First-principles data

- Kr + Sr system (two neutral atoms in free space), lowest state found, referenced to the free atoms: scalar-relativistic Hartree-Fock (remark: not checked against measurements) interaction potential at an internuclear distance of 0.3 Å 8709.8 eV, interaction potential at an internuclear distance of 0.35 Å 5881.0 eV, interaction potential at an internuclear distance of 0.4 Å 4076.3 eV, interaction potential at an internuclear distance of 0.45 Å 2949.6 eV, interaction potential at an internuclear distance of 0.5 Å 2205.8 eV, interaction potential at an internuclear distance of 0.6 Å 1185.0 eV
- amorphous Ga-Zn-O with Ga:Zn = 5:1, Ga atom (neighbours O at 1.84, 1.85, 1.85 and 1.96 Å; nearest metal Ga at 3.04 Å; 4.51 Å from the defect) at an O vacancy (charge +1; the missing O was bonded to 3 Ga; nearest metals Ga at 1.6 Å, Ga at 2.0 Å, Ga at 2.1 Å, Zn at 3.1 Å and Ga at 3.1 Å): r2SCAN (remark: a learned potential made the glass; this form is never the stable one in HSE06) s-orbital spin population in the atom's PAW sphere 0.006 electrons, atomic p spin population (PAW sphere) 0.003 electrons, d-orbital spin population in the atom's PAW sphere 0.001 electrons
- gaseous ReOF, name: fluorooxorhenium: ωB97M-V//ωB97X-D3(BJ) rhenium 6s content of the orbital vacated by vertical electron removal 50 %, rhenium 5d content of the orbital vacated by vertical electron removal 45 %, rms radius of the hole orbital for vertical ionization 1.5 Å
- gas-phase dissociative electron attachment e⁻ + GeMeCl3 → GeMeCl2⁻ + Cl: CCSD(T)//ωB97X-D3(BJ) (remark: not checked against measurements) thermodynamic threshold energy at 0 K 1.16 eV
- regular Si-O bond near the interface of nitrided SiO2 on Si(001), 0.9 Å into the amorphous SiO2 from interface 1, total charge 0, reaction: among the atoms of Si-O + H2, a step that breaks H-H and forms Si-H and O-H: HSE06 (remark: one path at one site in one model; a more direct path may be much lower; not checked against measurements) ETS relative to neutral site + H2(g) 2.88 eV
- lanthanum and niobium co-doped tetragonal-phase Hf0.5Zr0.5O2 (P42/nmc), at 12.5% and 12.5% of cation sites, respectively, fully relaxed Hf12Zr12La4Nb4O64 supercell, one special quasi-random structure: LDA (remark: not checked against measurements) smallest of the three pseudocubic lattice parameters 5.097 Å, intermediate-length cell edge in the pseudocubic setting 5.107 Å, longest cell edge in the pseudocubic setting 5.153 Å
- 4H-SiC in P63mc, P on Si's site next to interstitial O, 4H polytype, charge 0, spin 1/2, on the hexagonal site of Si, about Cs symmetry, nucleus: O with 1 C at 1.41 Å and 1 P at 1.59 Å, part of the defect, 1.59 Å from the atom with the most spin: r2SCAN on HSE06 geometries (remark: this charge is never the stable one; in a test radical the isotropic part was over 25% off the all-electron value) isotropic hyperfine interaction with the oxygen-17 nucleus -64.9 MHz, anisotropic ¹⁷O hyperfine coupling constant b (A∥ = a + 2b) -1.39 MHz
- clean (010) surface of orthorhombic NiSi (Pnma, b < a and b < c), inhibitor layer of aniline (bound by aniline → C6H6N* + H*), 1.13 nm² supercell: optB88-vdW//r2SCAN+rVV10 (remark: r2SCAN+rVV10 missed its lab check on layers' densities and losses; the slab has a lower form) saturation coverage, until sites run out or further molecules gain over 1.0 eV less than the first 3.5 molecules per nm²